Simulation summary

Q: What does r2SCAN give for ErPtSn intermetallic (space group P-62m)?
A: The B_0 is 124 GPa.

Q: What does r2SCAN give for Ba2AgSn6 (space group P-3m1)?
A: The Ba 5d PDOS at E_F (states/eV/Ba atom) is 0.30, the Ag 4d PDOS at E_F (states/eV/Ag atom) is 0.058, the Sn 5s PDOS at E_F (states/eV/Sn atom) is 0.057 and the Sn 5p PDOS at E_F (states/eV/Sn atom) is 0.40.

Task: estimate the r²SCAN+rVV10 result for Sb5O7F (space group C2/m).
Answer: atomic volume 17.0 Å³/atom

Q: What does r²SCAN+U+rVV10 give for cadmium manganese bromide (CdMn5Br12) (space group C2/m)?
A: The Curie temp. is 7.3 K, the mean-field transition temperature T_MF is 12 K, the Curie–Weiss temperature is 5.7 K and the magnon bandwidth is 2.6 meV.